DFT results

Task: estimate the r2SCAN result for BaAuSn in Pmmm, No. 47 (remark: doubtful: it includes the strain energy of another functional's geometry).
Answer: total energy with respect to the P-6m2 structure 32.52 meV per atom

Task: estimate the PBEsol result for CaAuAs in P-62m, No. 189.
Answer: total energy with respect to the P-6m2 structure -0.53 meV per atom